Within DFT (r2SCAN), sodium tungstate (Cmcm) is found to have an incompressibility of 42 GPa.
Within hybrid DFT (HSE06), In₂SeS (R3m) is found to have a calculated Eg^dir of 1.37 eV and a calculated band gap with SOC of 1.35 eV.
Ta₁₇Sb₃Se₄ (Cmm2) was studied in DFT (r2SCAN), where its area-weighted mean surface energy from the Wulff construction equals 0.55 J/m^2, its Wulff area ratio A_{hkl}/A_total for the dominant form equals 75 %, its flatness of the equilibrium crystal shape equals 6.18, its elongation of the equilibrium crystal shape equals 1.02, its sphericity (Wulff construction) equals 0.56 and its formation energy of a 5 nm nanoparticle equals -0.089 eV/atom.
Within DFT-PBEsol, the (221) surface of Ta3W5Mo4 (C2/m) is found to have an electron work function of 4.7 eV.
Within HISS, Na₃Cd₂SbO₆ (C2/m) is found to have a calculated bandgap energy Eg from HISS of 4.09 eV and a calculated smallest vertical gap relative to the band gap Eg, both from HISS of 0.13 eV.
Within DFT (r2SCAN), cubic Zn₂Ti₃O₈ is found to have a ΔHf of -2.8 eV/atom.
Within DFT-PBEsol, CoNiGa₂Ge (P3m1) is found to have a magnetic moment of 0.0 μB/atom.
monoclinic strontium aluminate (100) was studied in DFT (r2SCAN), where its surface formation energy equals 1.3 J/m^2.